| crystal | space group | theory | real permittivity ε′ at 633 nm | Im(ε) at 633 nm |
|---|---|---|---|---|
| In3AuLa4 | P4/mmm | DFT-r2SCAN | -5.4 | 25 |
| NbPtGa | P63/mmc | DFT-r2SCAN | -0.84 | 18 |
| shandite-type Pb2Pd3Se2 | - | DFT-r2SCAN | 6.7 | 17 |
| Pd3BaP2 | C2/m | DFT-r2SCAN | -4.4 | 11 |